| Crystal | Space group | Case | Method | Result |
|---|---|---|---|---|
| zirconium niobium nitride (Zr₂NbN₃) | Immm | (001) biaxial strain, ε = +2.4% | PET-MAD-S 1.6 (machine-learned potential) | strain energy 14.64 meV per atom; mean in-plane stress σ∥ (positive = tensile) 8.179 GPa |
| Fe₂PtNi₅ intermetallic | P4/mmm | -0.5% [001] uniaxial strain | EAM (force field) | strain energy 0.073 meV per atom; axial stress under uniaxial loading (tensile positive) -0.400 GPa |
| alpha-quartz-type GaAsO₄ | P3₁21 | -2.4% strain along the [11-20] axis, no transverse cell relaxation | SevenNet-0 (machine-learned potential) | strain energy 1.399 meV per atom; axial stress under uniaxial loading (tensile positive) -1.301 GPa |
| indium gallium aluminum nitride (InGaAl₂N₄) | Pm | (010) biaxial strain, ε = +2.25% | SevenNet-0 (machine-learned potential) | strain energy 12.72 meV per atom; mean in-plane stress σ∥ (positive = tensile) 7.337 GPa |
| hexagonal CsCdBr₃ | - | -1% [11-20] uniaxial strain | PET-OMAD-S (machine-learned potential) | strain energy 0.248 meV per atom; axial stress under uniaxial loading (tensile positive) -0.242 GPa |
| hafnium platinum selenide (HfPtSe₄) | P2/m | (100) biaxial strain, ε = +1% | r2SCAN+D3(BJ) | strain energy 1.829 meV per atom; mean in-plane stress σ∥ (positive = tensile) 1.247 GPa |
| Mg4SeTe3 | P3m1 | +1.5% biaxial strain in the (0001) plane, other dimensions held | vdW-DF-cx | strain energy 3.879 meV per atom; mean in-plane stress σ∥ (positive = tensile) 1.236 GPa |
| lead zirconium tin oxide (Pb₂ZrSnO₆) | I4mm | (001) plane strained biaxially by +1%, remaining dimensions unchanged | MACE-MPA-0 (machine-learned potential) | strain energy 2.670 meV per atom; mean in-plane stress σ∥ (positive = tensile) 2.843 GPa |
| pyrochlore Bi₂Os₂O₇ | - | (001) biaxial strain, ε = +0.75% | SevenNet-l3i5 (machine-learned potential) | strain energy 1.036 meV per atom; mean in-plane stress σ∥ (positive = tensile) 1.710 GPa |
| Al4 S1 Se2 Te1 | - | nanosheet, biaxially strained in plane by +6% | LDA | strain energy 54.70 meV per atom; average in-plane stress (tensile positive) 4.356 N/m |
| MnFeCo₃Pd₃ intermetallic | Pmmm | +1.5% [100]/[001] shear strain | PET-OMat-S (machine-learned potential) | strain energy 0.984 meV per atom; shearing stress 1.602 GPa |
| Fe₃Pt₂Ni₃ intermetallic | Pmmm | +1.5% [100]/[010] shear strain | EAM (force field) | strain energy 0.711 meV per atom; shearing stress 1.304 GPa |
| GaP | R-3m | -1% biaxial strain in the (11-20) plane | GFN1-xTB (tight binding) | strain energy 1.928 meV per atom; mean in-plane stress σ∥ (positive = tensile) -1.349 GPa |
| NbSSe | P-6m2 | +0.75% biaxial strain in the (0001) plane | PBE+D3(BJ) | strain energy 1.233 meV per atom; mean in-plane stress σ∥ (positive = tensile) 1.568 GPa |
| nevskite (BiSe) | - | (0001) biaxial strain, ε = -1.6% | GFN1-xTB (tight binding) | strain energy 3.188 meV per atom; mean in-plane stress σ∥ (positive = tensile) -1.189 GPa |
| Ga3AlO6 | Cm | +3% shear strain between [100] and [010] | SevenNet-0 (machine-learned potential) | strain energy 2.613 meV per atom; shearing stress 2.649 GPa |
| Ge1 N8 Si5 | Pm | (010) biaxial strain, ε = +1.5% | PET-MAD-S 1.6 (machine-learned potential) | strain energy 7.777 meV per atom; mean in-plane stress σ∥ (positive = tensile) 7.628 GPa |
| cubic Ti₂C | - | (001) biaxial strain, ε = +1% | PET-OMat-S (machine-learned potential) | strain energy 1.118 meV per atom; mean in-plane stress σ∥ (positive = tensile) 1.395 GPa |
| Ba1 O6 Sr1 Ti1 Zr1 | F-43m | (001) biaxial strain, ε = -1% | rigid-ion Morse (force field) | strain energy 2.549 meV per atom; mean in-plane stress σ∥ (positive = tensile) -3.107 GPa |
| Laves phase RbBi₂ | - | (001) biaxial strain, ε = -1% | GGA-PBE | strain energy 0.006 meV per atom; mean in-plane stress σ∥ (positive = tensile) -0.064 GPa |
| CrMn3Ge4 | R3 | -2.4% uniaxial strain along [0001] | PET-OMat-S (machine-learned potential) | strain energy 5.384 meV per atom; axial stress under uniaxial loading (tensile positive) -5.045 GPa |
| TlGaSSe | P3m1 | +2.25% biaxial strain in the (0001) plane | PET-OMAD-S+D3(BJ) (machine-learned potential) | strain energy 6.534 meV per atom; mean in-plane stress σ∥ (positive = tensile) 1.880 GPa |
| Y₃ScCu₄ intermetallic | Im-3m | (111) plane strained biaxially by +1%, remaining dimensions unchanged | SevenNet-0 (machine-learned potential) | strain energy 2.004 meV per atom; mean in-plane stress σ∥ (positive = tensile) 1.570 GPa |
| As2 In5 P3 | R3m | +0.5% [0001] uniaxial strain | SevenNet-0 (machine-learned potential) | strain energy 0.143 meV per atom; axial stress under uniaxial loading (tensile positive) 0.334 GPa |